Computed values

Crystal & Space group & System & Theory & Remark & Trace of the relaxation volume tensor for q = -1, E_F at the VBM [Å³] & Charge-state -1 relaxation volume, Fermi level pinned to the conduction band edge [Å³] \\
\hline
alpha-Al2O3 & R-3c & Tc on Al's site, in its lowest form at each charge & DD-r2SCAN & not checked against measurements & 9.7 & 1.6 \\